DFT results

## amorphous InGaZnO4 capped with amorphous Al2O3, added W atom (bonded to 6 O at 1.78 to 2.28 Å; 6.7 Å into the amorphous InGaZnO4 from the interface) at W on Ga's site with added H (charge +4; 6.7 Å into the amorphous InGaZnO4 from the interface) in a stack
DFT-HSE06 results
remark: one small model of the interface; includes a wider rearrangement of the stack
ground-state W partial charge from intrinsic atomic orbitals: 1.98 e